First-principles data

Crystal, Space group, Case, Functional, Remark, Static dielectric constant ε_0
BeMg3S2Se2, R3m, -, DFT (r2SCAN), -, 9
Y2GeO5, Cmc21, +2% isotropic strain within the (001) plane, DFT (PBEsol), -, 15
Sr2KO6I, R-3, "ε_biax = +1.5% in the (11-20) plane, all other strains zero", DFT (PBEsol), -, 10
K2RbBiF6, R3, +1% biaxial strain in the (11-20) plane, DFT (PBEsol), -, 6
Ga5P3As2, Cm, under 3 GPa pressure, DFT (r2SCAN), -, 12
Zr2N2O, I4/mmm, -, DFT (PBEsol), -, 15
Li2LaYSe4, P2/m, -, DFT (PBEsol), -, 20
palmierite-type Ba3P2O8, -, -, DFT (PBEsol), -, 16
PbSrTeO6, P312, -, DFT (PBEsol), -, 11
Be2FrBO3F2, R32, -2% isotropic strain within the (0001) plane, DFT (PBEsol), -, 5
InHgCsF6, P312, -, DFT (PBEsol), -, 7
PbZr3Sr4O12, P-1, -, DFT (r2SCAN), -, 30
WIn6O12, R-3, "ε_biax = +3% in the (0001) plane, all other strains zero", DFT (PBEsol), -, 97
GeN3Cl, P21/m, -, DFT (r2SCAN), doubtful: it relaxed to a cell whose proportions differ from the given one's by over 8%, 12
Li2RbPS4, I-42m, -, DFT (PBEsol), -, 7
ScIn2AsS3, Cm, -, DFT (PBEsol), doubtful, 11
BeGa2SiN4, I-42m, -, DFT (PBEsol), -, 10
AgK2As, Cmcm, -, DFT (r2SCAN), -, 11
GaAl2N3, Imm2, -, DFT (r2SCAN), -, 9
chalcopyrite CuGaTe2, I-42d, -, DFT (r2SCAN), doubtful, 14
Cd2SeS, Cmmm, -, DFT (r2SCAN), -, 9
MgLi2I4, Cmmm, -, DFT (PBEsol), -, 11
Ba2H2AtCl, P4mm, -, DFT (r2SCAN), -, 9
K2LiAlH6, Fm-3m, +1.6% biaxial strain in the (001) plane, DFT (r2SCAN), -, 10